Computed values

With hybrid DFT (HSE06), we obtain for interstitial H near the Si0.5Ge0.5/Si(001) interface, with the Si0.5Ge0.5 pseudomorphic (7.4 Å into the Si0.5Ge0.5 from interface 1, bonded to 1 Ge + 1 Si at charge +1, bonded to 1 Si at charge -1, Fermi level at the VBM of Si0.5Ge0.5, against H2 molecules) (remark: one site in one model; not checked against measurements) a formation energy (q = +1) of 1.33 eV, a formation energy (q = 0) of 1.86 eV and a formation energy (q = -1) of 1.79 eV.

Calculations on the reaction CoCp2* → Co(Cp)* + (Cp)* on Al/Co-terminated CoAl(110) with rev-vdW-DF2 (remark: this method missed its lab check; the saddle has no imaginary mode on a rigid slab; DFT didn't follow the whole path) yield an apparent activation barrier, referenced to the gas-phase reactant of -0.47 eV.

Calculations on Cl occupying the oxygen site in amorphous 1:2:1 In-Ga-Zn oxide (at an O site originally bonded to Ga at 1.84 Å, Ga at 1.93 Å, In at 2.10 Å, Zn at 2.30 Å, Fermi level at the conduction band minimum, against ½Cl2 and ½O2) with DD-PBE0 (remark: a learned potential made the glass; not checked against measurements; one site in one model; the ion has left its site, so it's more like an interstitial near a neutral vacancy; includes a lasting rearrangement of the glass) yield a defect formation energy, q = -1 of 2.77 eV.

Calculations on a Cl atom (in ClMoO2; bonded to Mo) of the adsorbed product of the step MoO2Cl2 → MoO2Cl* + Cl* on clean bixbyite In2O3(111) surface (coverage 0.56 per nm²) with PBEsol ΔSCF on r2SCAN+rVV10 geometries (remark: its lab check passed, but had no case like this; the product may have lower forms) yield a Cl 2p3/2 binding energy (referenced to the vacuum level of the adsorbate-free surface, calibrated to one measured line) of 205.16 eV.

Calculations on an isolated Mo adatom on Mo(110) biaxially compressed by 1.5% with DFT (PBEsol) (remark: the same calculation in r2SCAN+rVV10 missed its lab check on metal adatoms) yield an adsorption energy relative to the free atom (negative = bound) of -5.850 eV.

Calculations on Ag6 cluster adsorbed on monolayer MoS2 (lowest form found, unreacted with the surface) with r2SCAN+rVV10 (remark: this method missed its lab check; the program warned about an electronic state) yield a dissociation energy for loss of one atom as an isolated adatom of 1.95 eV.

With ωB97M-V//ωB97X-D3(BJ), we obtain for ReOF4⁻(g) → ReF4⁻(g) + O(g) (remark: not checked against measurements; far from the other functionals; a ground state's spin is unsure) a dissociation energy D_0 of 5.86 eV.

Calculations on a Zn atom (bonded to 4 O; 2.48 Å from the defect) at interstitial H (charge +1; as a hydroxyl; nearest metals Zn at 2.4 Å, Zn at 2.5 Å, Zn at 2.5 Å, In at 2.7 Å and Ga at 2.9 Å) in InGaZnO4 in the amorphous state with HSE06 on r2SCAN geometries (remark: such values missed their lab check; a learned potential made the glass) yield a QCC C_Q for Zn-67 of -27.0 MHz.

With r2SCAN+rVV10, we obtain for an isolated slab with 8 metal-atom layers built from bulk ferroelectric Pca21 Hf0.5Zr0.5O2 in the (101) orientation (polar axis c, Hf and Zr in alternate planes, with 4 H2O taken up on each face and 1 × (H⁺ taken off on the positive face and H⁺ added on the negative face) per 37 Å² cell) (remark: not checked against measurements) a polar displacement at the film centre normalised to bulk, projected on the bulk polarisation direction of 107 %, a magnitude of the in-plane cation–anion polar displacement at the film center of 0.217 Å and a cation off-centring towards the positive face, measured relative to the anions at the film centre of 0.218 Å.

With r2SCAN+rVV10//rev-vdW-DF2, we obtain for the reaction Rh(cyclo[CH2CHCHCHCHCH])(MeCp)* → Rh(MeCp)* + cyclo[CH2CHCHCHCHCH]* on Rh(211) (remark: the same calculation in rev-vdW-DF2 missed its lab check; a bond is so stretched that an adsorbate may be little more than its pieces; the slab's lower magnetic state isn't used) a forward barrier Ea,fwd, referenced to the adsorbed reactant of 0.44 eV.

Calculations on a Ga atom (bonded to 4 O; 3.83 Å from the defect) at an O vacancy holding two H (charge +2; as one H on metal and a hydroxyl; the missing O was bonded to 2 Ga and 1 Zn; nearest metals Ga at 1.8 Å, Ga at 1.9 Å, Zn at 2.3 Å, Zn at 2.7 Å and Zn at 3.6 Å) in amorphous oxide of Ga and Zn in the atomic ratio 1:2 with DFT (r2SCAN) (remark: not checked against measurements; a learned potential made the glass; without the cell's charged background, about 0.2 eV higher per unit of positive charge; with the core hole its sign may differ) yield an initial-state ΔBE(Ga 1s) vs. the Ga mean in the defect-free film of -0.20 eV and a Ga 1s binding energy shift in the initial-state approximation, relative to the same atom without the defect of 0.15 eV.

Calculations on interstitial As in wurtzite AlN in P63mc (charge -1, no free-carrier scattering, 1e20 defects/cm³) with HSE06 (partly with r2SCAN force constants) + T-matrix and Boltzmann transport (remark: the same calculation in r2SCAN missed its lab check on dopants that give free carriers; the defect's scattering is probably a little low; rough, as a distortion around the defect is nearly unstable) yield a mean phonon-defect scattering rate τ⁻¹ at a frequency of 2 THz of 470 ns⁻¹, a mean phonon-defect scattering rate τ⁻¹ at a frequency of 3 THz of 190 ns⁻¹, a mean phonon-defect scattering rate τ⁻¹ at a frequency of 4 THz of 230 ns⁻¹, a mean phonon-defect scattering rate τ⁻¹ at a frequency of 6 THz of 190 ns⁻¹, a mean phonon-defect scattering rate τ⁻¹ at a frequency of 8 THz of 190 ns⁻¹ and a mean phonon-defect scattering rate τ⁻¹ at a frequency of 12 THz of 210 ns⁻¹.

With r2SCAN+rVV10, we obtain for a C atom (bonded to 3 H and Al; one of 2 alike) of intact adsorbed AlMe2Cl on amorphous Al2O3 with 7.2 F per nm² (coverage 0.90 per nm²) (remark: one small patch, and a learned potential made the glass; the surface is metastable, as it has a lower form; a bond of the surface opens) a bond length d(C-H) of 1.09 Å, a bond length d(C-Al) of 1.93 Å and a Δz above the uppermost heavy atom of the adsorbate-free surface of 3.2 Å.

With r2SCAN-D4/SMD//B3LYP-D4 with no outer waters, we obtain for the aqueous conversion of [Mn(C6H5O7)(H2O)4]⁻ (octahedral, sextet, ligand bound by 2 carboxyl O, protonated at alcohol O) to [Mn(C6H5O7)(H2O)3]⁻ (octahedral, sextet, ligand bound by 1 alcohol OH and 2 carboxyl O, protonated at coordinated alcohol O) (balanced by liquid water; ligand, in any protonation state: citrate) (remark: not checked against measurements) a ΔG⦵ at 25 °C of -18.0 kJ/mol.

With DFT (r2SCAN), we obtain for Rh substituting for Nb at the (112) coherent twin boundary in cubic niobium in Im-3m (after sliding sideways from the ideal structure) a Bader charge on Rh at the site closest to the fault plane of -1.48 e, a nearest-neighbour distance of Rh at the site closest to the fault plane of 2.778 Å, a QTAIM charge of Rh at a site remote from the fault of -1.52 e, a dNN(Rh) far from the fault of 2.819 Å and a ΔV_rel at a site remote from the fault plane of -5.7 Å^3.

With DFT (r2SCAN), we obtain for the superlattice intrinsic stacking fault on the (111) plane of cubic scandium trialuminide in Pm-3m (with a shift of 1/3[-1-12], under 2% tensile biaxial strain in the plane) (remark: this method missed its lab check) a fault energy per unit area of 141 mJ/m².

With r2SCAN+rVV10, we obtain for Mg_i in 2H-molybdenum diselenide (remark: a lower state may be missing) a number of unpaired spins in charge state +2 of 0.0, a number of unpaired spins in charge state +1 of 1, a number of unpaired spins in charge state 0 of 0.0 and a local magnetic moment on the Mg atom in charge state +1, within its PAW sphere of 0.04 Bohr magnetons.

Calculations on an O atom (neighbours Zn at 1.92 Å (which has 4 O), In at 2.12 Å (6 O), In at 2.17 Å (6 O); 2.61 Å from the defect) at interstitial H (charge -1; as H on metal; nearest metals Zn at 1.7 Å, In at 1.7 Å, Zn at 2.5 Å, In at 3.1 Å and In at 3.3 Å) in amorphous phase of In-Ga-Zn-O with 5:1:3 cation stoichiometry with LAK on r2SCAN geometries (remark: such values missed their lab check; a learned potential made the glass; usually not the lowest form at this charge) yield a NQCC C_Q for ¹⁷O of 4.33 MHz and an asymmetry parameter of the nuclear quadrupole interaction of 0.17.

Calculations on the reaction Si-H* + MoO2Cl2 → Si-(MoO2Cl2·H)* on H-passivated 4H-SiC(0001) with one H atom per top-layer Si (0.98 nm² cell) with optB88-vdW//r2SCAN+rVV10 (remark: not checked against measurements; on the hexagonally stacked one of this polytype's two terraces) yield a reaction energy from the separated reactants to the adsorbed products of -0.74 eV.

Calculations on an isolated pair of neutral Fe and W atoms (lowest electronic state found, spin-unrestricted) with scalar-relativistic r2SCAN yield an expectation value of the total spin-squared operator S² at r = 1.3 Å of 2.01, an expectation value of the total spin-squared operator S² at r = 1.4 Å of 2.01, an expectation value of the total spin-squared operator S² at r = 1.5 Å of 2.02, an expectation value of the total spin-squared operator S² at r = 1.6 Å of 2.03, an expectation value of the total spin-squared operator S² at r = 1.8 Å of 2.88 and an expectation value of the total spin-squared operator S² at r = 2 Å of 3.71.

Calculations on F interstitial in amorphous In-Ga-Zn-O (In:Ga:Zn = 1:1:2) (charge -1, as a fluoride ion, with F bonded to Zn at 2.03 Å, Zn at 2.14 Å, In at 2.20 Å) with DFT (r2SCAN) (remark: a learned potential made the glass) yield a harmonic wavenumber of the highest localised defect vibration (host immobilised) of 368 cm-1 and a Bader partial charge on that fluorine of -0.80 e.

Calculations on the gas-phase reaction CH3C(O)OH + SiF(OSiH3)3 → HF + Si(OSiH3)3(OC(O)(CH3)) (second reactant: a molecular model of a fluoride; surface modeled: silica) with transition-state theory with Eckart tunneling on ωB97M-V//ωB97X-D3(BJ) (remark: not checked against measurements) yield a log₁₀ reaction probability per collision (100 °C, high-pressure limit) of -13.6, a log₁₀ reaction probability per collision (200 °C, high-pressure limit) of -12.2, a log₁₀ reaction probability per collision (300 °C, high-pressure limit) of -11.2 and a log₁₀ reaction probability per collision (400 °C, high-pressure limit) of -10.5.

Calculations on AlMe2(OiPr) adsorbed on hydroxylated hexagonal La2O3(0001), with 10.0 OH per nm² (coverage 0.83 per nm², intact) with r2SCAN+rVV10 (remark: one of several forms of this termination; the surface is metastable, as it has a lower form) yield a surface preparation energy (distortion to the adsorption geometry) of 0.68 eV, an adsorbate deformation energy of 1.00 eV, an adsorbate-surface interaction energy relative to the deformed fragments of -4.63 eV and a nonlocal dispersion contribution to the adsorption energy of -0.56 eV.

With HSE06-D3//r2SCAN+rVV10, we obtain for SF6/β-Ga2O3(010) (clean surface) (coverage 0.73 per nm², intact) (remark: not checked against measurements; the surface is metastable, as it has a lower form) an adsorption energy, defined as E(adsorbate/surface) − E(surface) − E(free adsorbate) of -0.35 eV.